First-principles data

Ga$_{4}$Ta$_{2}$Sc, (101) film, film thickness ~13 Å, plane indexed on the ordered lattice, In replacing the outermost Ga atoms by PBEsol -> average DOS within approximately ±0.2 eV of the Fermi level 0.679 states/eV per atom
cubic GaInYLa (F-43m) by r2SCAN+SOC -> average DOS within approximately ±0.2 eV of the Fermi level 0.468 states/eV per atom, mean carrier speed at the Fermi energy 4.968 10⁵ m/s
monoclinic IrFe$_{2}$ (110) surface (C2/m), slab thickness = 10.5 Å by HSE06 -> average DOS within approximately ±0.2 eV of the Fermi level 0.391 states/eV per atom, spin polarization P close to the Fermi level -31.79 %, largest atomic spin magnetic moment 3.469 Bohr magnetons
tetragonal Co$_{5}$Rh$_{4}$ (I4/mmm) by PBEsol -> average DOS within approximately ±0.2 eV of the Fermi level 1.413 states/eV per atom, spin polarization P close to the Fermi level -14.76 %, shear modulus (VRH average) 122.2 GPa, Young's modulus (Voigt–Reuss–Hill average) 313.9 GPa, stiffness matrix element C11 439.7 GPa, stiffness matrix element C12 91.34 GPa
orthorhombic AlGa$_{5}$Mg$_{6}$ (001) surface (Immm), slab thickness = 12.8 Å by r2SCAN+D3(BJ)+SOC -> average DOS within approximately ±0.2 eV of the Fermi level 0.351 states/eV per atom
Sn$_{3}$NiPt$_{2}$La$_{3}$, (10-10) film, around 13 Å in thickness, indices relative to the ordered structure's axes by rVV10 -> average DOS within approximately ±0.2 eV of the Fermi level 0.530 states/eV per atom
orthorhombic AuSr$_{2}$ (001) surface (Pnnm), slab thickness = 4.5 Å by PBEsol -> average DOS within approximately ±0.2 eV of the Fermi level 0.838 states/eV per atom
hexagonal NiRu$_{3}$ (P-6m2) by PBEsol -> average DOS within approximately ±0.2 eV of the Fermi level 0.959 states/eV per atom, mean carrier speed at the Fermi energy 4.041 10⁵ m/s, shear modulus (VRH average) 161.9 GPa, Young's modulus (Voigt–Reuss–Hill average) 413.2 GPa, stiffness matrix element C11 561.1 GPa, stiffness matrix element C12 196.2 GPa
orthorhombic MoW$_{2}$Nb$_{2}$ (010) surface (Fmm2), slab thickness = 9.0 Å by HISS -> average DOS within approximately ±0.2 eV of the Fermi level 0.532 states/eV per atom
hexagonal WNiP$_{2}$ (10-10) surface (P6$_{3}$/mmc), slab thickness = 11.5 Å by LDA -> average DOS within approximately ±0.2 eV of the Fermi level 0.442 states/eV per atom
UAsS (P4/nmm) by PBEsol+SOC (remark: doubtful) -> average DOS within approximately ±0.2 eV of the Fermi level 1.324 states/eV per atom, largest atomic spin magnetic moment 1.446 Bohr magnetons, largest single-atom μ$_{orb}$ (magnitude) 1.803 Bohr magnetons; vs experiment: ordered moment 1.2 μB (ZrSiS type, for U)
tetragonal Ni$_{4}$ZrP$_{2}$ (001) surface (P4$_{2}$/mnm), slab thickness = 8.9 Å by vdW-DF3-opt2 -> average DOS within approximately ±0.2 eV of the Fermi level 0.761 states/eV per atom
TaSnS4 (P21/m), sheet, 1 layer by rev-vdW-DF2 (remark: doubtful) -> average DOS within approximately ±0.2 eV of the Fermi level 0.230 states/eV per atom
cubic AuSn (110) surface (Pm-3m), slab thickness = 9.9 Å by MS0 -> average DOS within approximately ±0.2 eV of the Fermi level 0.430 states/eV per atom
cubic holmium antimonide (110) surface (Fm-3m), slab thickness = 4.3 Å by PBEsol -> average DOS within approximately ±0.2 eV of the Fermi level 1.999 states/eV per atom, spin polarization P close to the Fermi level -71.67 %, largest atomic spin magnetic moment 3.577 Bohr magnetons
Mn2Fe3Co2 (C2/m), (110) surface, 7.6 Å film by PBEsol -> average DOS within approximately ±0.2 eV of the Fermi level 1.352 states/eV per atom, spin polarization P close to the Fermi level -5.15 %, largest atomic spin magnetic moment 2.514 Bohr magnetons
orthorhombic Al$_{2}$ZnCu$_{2}$ (100) surface (Pmmn), slab thickness = 4.1 Å by r2SCAN (remark: doubtful) -> average DOS within approximately ±0.2 eV of the Fermi level 0.430 states/eV per atom
monoclinic Ca$_{4}$Sr$_{3}$Ba$_{2}$ (100) surface (C2/m), slab thickness = 8.3 Å by r2SCAN+SOC -> average DOS within approximately ±0.2 eV of the Fermi level 1.384 states/eV per atom
tetragonal AlScGe (100) surface (P4/nmm), slab thickness = 15.4 Å by PBEsol -> average DOS within approximately ±0.2 eV of the Fermi level 0.586 states/eV per atom
SrAuAg (P-6m2) by HSE06 -> average DOS within approximately ±0.2 eV of the Fermi level 0.275 states/eV per atom, mean carrier speed at the Fermi energy 9.643 10⁵ m/s
tetragonal InCuAuPt (100) surface (I-4m2), slab thickness = 4.0 Å by r2SCAN (remark: doubtful) -> average DOS within approximately ±0.2 eV of the Fermi level 0.318 states/eV per atom
orthorhombic Al$_{2}$GaPAs$_{2}$ (Immm) by PBEsol -> average DOS within approximately ±0.2 eV of the Fermi level 0.408 states/eV per atom
V3CrMn (Cmcm), (001) surface, 6.1 Å film by LDA -> average DOS within approximately ±0.2 eV of the Fermi level 1.213 states/eV per atom
tetragonal VTa$_{4}$Ge$_{3}$ (100) surface (I4/mcm), slab thickness = 10.0 Å by r2SCAN -> average DOS within approximately ±0.2 eV of the Fermi level 0.699 states/eV per atom
Pt$_{2}$CoZr, (100) film, film thickness ca. 8 Å, Miller indices {110} referred to the underlying tetragonal lattice by BEEF-vdW -> average DOS within approximately ±0.2 eV of the Fermi level 0.889 states/eV per atom, spin polarization P close to the Fermi level -38.58 %, largest atomic spin magnetic moment 1.775 Bohr magnetons
orthorhombic CuAuLa$_{2}$ (Pmn2$_{1}$) by r2SCAN+rVV10 -> average DOS within approximately ±0.2 eV of the Fermi level 0.644 states/eV per atom
tetragonal Mn$_{2}$La$_{2}$O$_{3}$Se$_{2}$ (100) surface (I4/mmm), slab thickness = 6.0 Å by WC (remark: not the ground state) -> average DOS within approximately ±0.2 eV of the Fermi level 0.253 states/eV per atom, spin polarization P close to the Fermi level -34.14 %, largest atomic spin magnetic moment 4.297 Bohr magnetons
TiTaFeCo (F-43m) by r2SCAN -> average DOS within approximately ±0.2 eV of the Fermi level 0.593 states/eV per atom, mean carrier speed at the Fermi energy 3.437 10⁵ m/s, spin polarization P close to the Fermi level 64.12 %, largest atomic spin magnetic moment 1.461 Bohr magnetons
TaSn2S4Se2 (C2/m) by LDA -> average DOS within approximately ±0.2 eV of the Fermi level 0.227 states/eV per atom
La2AgSi3 (P-6m2), (11-20) surface, 8.4 Å film by r2SCAN (remark: doubtful) -> average DOS within approximately ±0.2 eV of the Fermi level 0.613 states/eV per atom
cubic ZnCa (110) surface (Pm-3m), slab thickness = 10.2 Å by HSE06 -> average DOS within approximately ±0.2 eV of the Fermi level 0.689 states/eV per atom
tetragonal NbSiSb (100) surface (P4/nmm), slab thickness = 5.4 Å by r2SCAN+SOC -> average DOS within approximately ±0.2 eV of the Fermi level 0.722 states/eV per atom